rhombohedral Ba-Mg-Zn compound Ba2Mg3Zn (R-3m) by mBEEF -> near-Fermi-level density of states (DOS, window half-width ≈ 0.2 eV) 1.036 states/eV per atom